Calculated properties

According to r2SCAN meta-GGA, tantalum on the scandium site (Ta_Sc) in C-type scandia (24d site, 6-fold O coordination, mean distance 2.12 Å) has a net atomic charge of Ta from Bader analysis, defect charge state +2 of 3.01 e, a net atomic charge of Ta from Bader analysis, defect charge state +1 of 2.66 e, a net atomic charge of Ta from Bader analysis, defect charge state 0 of 2.23 e, a net atomic charge of Ta from Bader analysis, defect charge state -1 of 1.82 e and a net atomic charge of Ta from Bader analysis, defect charge state -3 of 1.27 e.